Calculated properties

Crystal & Symmetry & System & Method & Remark & CBM effective mass [mₑ] \\
\hline
InGa3AlP5 & Cm & - & MS-B86bl & doubtful & 0.39 \\
Al$_5$As$_3$Sb$_2$ & Cm, no. 8 & - & DFT-PBEsol & doubtful & 0.34 \\
CuAg5As2S8 & C2 & - & DFT-r2SCAN & - & 0.14 \\
LiBi$_3$O$_4$At$_2$ & Amm2, no. 38 & - & HISS & - & 0.33 \\
Ca$_3$SeC$_3$ & P$\bar{6}$m2, no. 187 & - & DFT-HSE06 & - & 1.06 \\
LaScTa2O8 & P2 & - & BLYP & doubtful & 2.34 \\
LiAgGa2S4 & I-4 & - & AK13 & - & 0.52 \\
Ba$_2$CPNBr$_2$ & Cm, no. 8 & - & DFT-r2SCAN & doubtful & 1.16 \\
HfTiSnS6 & Cm & - & r2SCAN+D3(BJ) & - & 0.71 \\
In$_3$GaSb$_4$ & Amm2, no. 38 & - & HISS+SOC & - & 0.04 \\
K$_5$LiSb$_2$ & R$\bar{3}$m, no. 166 & - & DFT-HSE06 & - & 0.16 \\
gamma-H$_4$NBr & - & nanosheet, 1 layer & mBEEF & - & 0.56 \\